Simulation summary

r²SCAN with semicore states predicts that an O atom (bonded to 1 Ga and 3 Zn at 1.89 to 2.04 Å) in amorphous InGaZnO$_{4}$ quenched at 270 K/ps (defect-free, quenched sample 4) (remark: such values missed their lab check; a learned potential made the glass) has a ¹⁷O quadrupolar coupling constant C_Q of -2.08 MHz.